{"formula": "LiF(100)", "case": "ligand transfer F* + SiCl4 → Cl* + SiFCl3, which hands Cl to a top Li atom (originally bonded to 5 F), 1.18 nm² supercell", "xc": "r2SCAN+rVV10", "r(Cl–Li) for the newly formed bond, product [Å]": 2.37}